Computed values

Crystal & Symmetry & System & Functional & Remark & Result \\
\hline
CHCHCH(ads) → CHCHC(ads) + H(ads) on Al/Cu-terminated θ-CuAl2(101) & - & - & rev-vdW-DF2 & this method missed its lab check; the surface itself rearranges & E_a from the adsorbed reactant 1.23 eV \\
Si3N4 on the polar faces of Al0.25Ga0.75N & - & Ga atom (bonded to 3 N at 1.94 to 1.98 Å; 1.9 Å from the defect's centre; 4.0 Å into the Al0.25Ga0.75N from the interface at the N face (000-1) of Al0.25Ga0.75N) at an N vacancy (charge +1; 3.3 Å into the Al0.25Ga0.75N from the interface at the N face (000-1) of Al0.25Ga0.75N) in a stack & HSE & one small model of the interface & ground-state intrinsic atomic orbital charge q_IAO of Ga 0.64 e \\
a-In-Zn-O (cation ratio In:Zn = 1:5) & - & O atom (neighbours Zn at 1.91 Å (which has 4 O), Zn at 1.96 Å (3 O), Zn at 2.03 Å (4 O), In at 2.16 Å (5 O); 2.51 Å from the defect) at an O vacancy (charge 0; the missing O was bonded to 1 In and 3 Zn; nearest metals Zn at 1.7 Å, Zn at 1.7 Å, Zn at 1.7 Å, In at 2.5 Å and In at 3.4 Å), 1 eV line broadening, absolute energy scale set by the measured peak of ZnO & r²SCAN with a full core hole & such values missed their lab check; a learned potential made the glass & O K-edge XANES onset energy at σ = 0.25 Mb 531.88 eV; O K-edge XAS centroid (528–548 eV) 538.57 eV; energy of the 1st of 2 peaks in the oxygen K-edge X-ray absorption spectrum 535.4 eV; O K-edge XAS peak position (peak 2 of 2) 537.8 eV \\
the second transition state in the aqueous cleavage of the Si-F bond of Si(SiH3)3-F (a cluster model of silicon after a halogen's etch) by water & - & 4 further explicit waters, in pure water, associative path; at this point: H transfer & B3LYP-D4/C-PCM & - & Si(central)–F(leaving) bond length 1.819 Å; absolute value of the imaginary frequency 593 cm⁻¹ \\
amorphous InGaZnO4 with 6.9 OH per nm² & - & N atom (bonded to 2 C and Si, and to Ga of the surface) of intact adsorbed SiH2(NEt2)2, coverage 0.43 per nm² & PBEsol ΔSCF on r²SCAN+rVV10 geometries & not checked against measurements; one small patch, and a learned potential made the glass; the surface is metastable, as it has a lower form; at best metastable, as a reacted form is lower; a bond of the surface opens & core-level N 1s binding-energy shift relative to N bonded to 2 C and Si in gaseous SiH2(NEt2)2 -0.04 eV \\
Re & #194 & O in an interstitial position, most favorable site, O 4-fold coordinated to Re, μ_O referenced to H2O consumed and H2 formed & RPBE on rescaled r²SCAN geometries & the same calculation in r2SCAN missed its lab check on heats of solution & solution energy E_sol excluding zero-point energy 2.94 eV; energy of dissolution (r2SCAN ZPVE included) 2.78 eV \\
monoclinic HfO2 & #14 & F substitutional on O neighboring a Lu substitutional on Hf, charge -1, spin 1/2, on the O site with 3 Hf at a mean 2.08 Å, about C1 symmetry, nucleus: Hf with 7 O at 2.05 to 2.24 Å, 3.38 Å from the atom with the most spin & DD-PBE0 on HSE06 geometries & hardly checked against measurements for such a metal; the orbital term is left out, and may be large; the isotropic part lacks core polarization & ¹⁷⁷Hf isotropic hyperfine parameter a_iso 19.2 MHz; ¹⁷⁷Hf dipolar HFC A_dip (A∥ = A_iso + 2A_dip) -0.99 MHz \\
ordered Mg0.25Zn0.75Se & #215 & Sb substitutional on Se, alloy with an ordered atomic arrangement & r²SCAN & - & nearest-neighbour distance d_NN of Sb (neighbour: Se), charge +4 2.66 Å; displacement of Sb from the lattice site in charge state +4 1.55 Å; nearest-neighbour distance d_NN of Sb (neighbour: Zn), charge +3 2.65 Å; displacement of Sb from the lattice site in charge state +3 1.13 Å \\
aqueous oxidation of the Si-Si bond of SiF3-SiH2CH3 (a cluster model of carbon-doped silicon) by HO2⁻ & - & 1 M etchant, 3 extra explicit solvent waters, competing path to the lowest found, oxidation in multiple steps & DLPNO-CCSD(T)/CBS//B3LYP-D4 plus ωB97M-V/SMD solvation & this method missed its lab check; rough, as a constrained structure stands in for a saddle & largest free energy barrier at 25 °C measured from the reactants or any preceding minimum 81.1 kJ/mol \\
a-Y2O3 & - & reaction Y-O + H2 → Y-H + H-O of one molecule with one Y-O bond, 2.28 Å bond (low-product choice), Y attacked with 6 O neighbours, leaving O with 4 Y neighbours at 89°, 100° and 134° to the bond & r²SCAN on r²SCAN+rVV10 geometries & barely checked against measurements; a learned potential made the glass; other bonds change too; probably about 0.2 eV too low, to judge by coupled cluster on molecules; the search is unsure in glasses with a metal; the attacked bond doesn't fully break & transition-state energy relative to the gas-phase molecule and pristine glass 0.69 eV; E_a (from the molecule's lowest state next to the bond) 0.32 eV \\
zinc-blende InP & F-43m & C on P's site next to P on In's site, charge -1, C3v symmetry, local vibrational mode: the 6th highest of 6, mostly of atoms other than the defect's C and P, 2-fold degenerate, in a phonon gap & r²SCAN & - & mode kinetic energy fraction on the largest contributor of the 3 P neighbors 2.69 Å from the defect's P 0.14; weight in the mode's kinetic energy distribution (KED) of a single P at 2.69 Å from the defect P, 2nd highest of 3 such atoms 0.13; fraction of the mode's kinetic energy on one P atom 2.69 Å from the defect P (3rd largest among 3 such atoms) 0.13; fractional contribution of the defect's phosphorus atom to the kinetic energy of the mode 0.07; squared amplitude of the normalised mass-weighted eigenvector on a nearby In atom (highest value among 7 such atoms) 0.07; squared amplitude of the normalised mass-weighted eigenvector on a nearby In atom (2nd largest value among 7 such atoms) 0.06 \\
a-SnO2 & - & one Kr atom, at rest in the lowest-energy site of one cell, centered 2.69 Å from the nearest atom of the pristine glass, shortest contact Kr–O 2.83 Å & r²SCAN+rVV10 & a learned potential made the glass & harmonic wavenumber ν̃ of the highest-frequency guest mode in a rigid glass matrix 150 cm⁻¹; 2nd highest harmonic eigenfrequency of the guest with the glass immobilised 90 cm⁻¹; rigid-host harmonic frequency ω of guest mode 3 (in descending order of frequency) 50 cm⁻¹ \\